DFT results

ordered Ga₀.₄Al₀.₆Sb₀.₄As₀.₆ (space group Cm, no. 8) | PBE | mean electron effective mass 0.25 electron masses